Calculations on Al2Se3S2 [Cm] (+2% uniaxial strain along [010]) with PET-OMAD-S+D3(BJ) (machine-learned potential) yield an E_strain of 2.925 meV per atom and a longitudinal stress in uniaxial tension (+) or compression (−) of 2.231 GPa.
Calculations on orthorhombic gallium vanadate (GaVO4) [Cmcm] (-0.75% strain applied along the [100] axis) with DD-RSH-CAM yield a computed E_g (direct) of 6.549 eV.
With r2SCAN, we obtain for Sc2CuAgO4 [C2/m] an atomic volume of 13 Å³ per atom.
Calculations on trigonal HfSnPtS6 [P3m1] with LDA yield a hole eff. mass (directional harmonic avg.) of 1.293 m0.
With PET-OMat-S (machine-learned potential), we obtain for tetragonal Ni3Cu5 [P4mm] (+1% strain applied along the [110] axis) an atomic volume of 11 Å³ per atom.
With PBEsol, we obtain for tetragonal TaRu4Al3 [P4/mmm] a computed VBM–CBM gap of 0.0 eV.
Calculations on rhombohedral Rh3PO7 [R3m] with PBEsol yield an atomic volume of 12 Å³ per atom.
Calculations on tetragonal CuMn2InS4 [I-42m] (in the CuMn2InSe4 lattice) with r2SCAN+rVV10 yield a largest single-site spin moment (m_max) of 4.429 μB.